KCu3Ni3Ga(P2O7)4 (space group P2) | r²SCAN+U | maximum on-site magnetic moment: 1.73 Bohr magnetons | magnetization: 0.02 T | energy of the lowest non-ferromagnetic order relative to the ferromagnetic state: -7 meV per magnetic atom
Lu15MgTi7TaO40 (space group P1) | r²SCANh | ΔEf: -3.6 eV/atom
BaRuSi (space group P4/nmm) | a learned potential, on slabs that it relaxed and DFT didn't | ⟨γ⟩_Wulff (MLIP-relaxed slabs, not DFT-relaxed): 0.50 J/m2 | area fraction of the dominant facet family in the Wulff shape (MLIP-relaxed slabs, no DFT relaxation): 68 % | flatness of the Wulff polyhedron based on surface slabs relaxed only with a machine-learned force field: 5.1 | elongation of the Wulff polyhedron based on surface slabs relaxed by a machine-learned force field instead of DFT: 1 | Wulff shape sphericity (MLIP-relaxed slabs, no DFT relaxation): 0.63
KCa7GaSn6Te7O42 (space group P1) | HSE06 | theoretical VBM–CBM gap: 4.5 eV
PdPt5 (space group C2/m), C(i) | r2SCAN | single-atom carbon binding energy in the host: -1.36 eV | effective volume of one added carbon atom: 11.3 Å³
LiBaP (space group P63/mmc) | r²SCAN+rVV10 | rigidity modulus: 32 GPa | Young modulus: 77 GPa
MoN2 (molybdenum dinitride) (space group P-6m2) | r2SCAN | average volume per atom: 9 Å³ per atom
FrIr2B2 (space group I4/mmm) | r²SCAN+rVV10 | ΔEf: -0.2 eV/atom
Li2Pd2Be (space group I4/mmm), (001) surface, sites: 2 | RPA, on RPBE's structures | RPA adsorption energy of H: -0.45 eV | RPA adsorption energy of CO: -0.10 eV | atomic hydrogen adsorption energy minus CO adsorption energy within the random-phase approximation (RPA): -0.35 eV
AgHg2InTe4 (space group I-42m) | HSE06+D3 | total magnetic moment per atom: 0.0 μB/atom
SrCaCuO2I2 (space group I4mm) | r²SCAN+U+rVV10 | rigidity modulus: 25 GPa | Young modulus: 63 GPa
HfCo3 (space group Cmcm) | r2SCAN | density: 11.38 g/cc | E_hull (compound itself excluded from the hull): 151 meV atom⁻¹ | cohesion energy: 5.23 eV/atom | electronic DOS g(EF): 0.66 per eV per atom